DFT results

compound & system & theory & remark & largest displacement in the slab (as the H2O comes clear) [Å] \\
\hline
reconstructed a-InGaZnO$_{4}$ surface with OH, further modified with 5.2 HCl per nm² & recoil ejection of H2O from the surface, one trajectory at 0 K in a 1.16 nm² cell, H$_{2}$O (no covalent bonds to the surface, O 1.08 Å under the highest atom) recoiling as a whole along the outward normal with 1.122 eV & r2SCAN molecular dynamics & may be off, as the trajectory didn't conserve energy well; a learned potential made the glass & 1.36 \\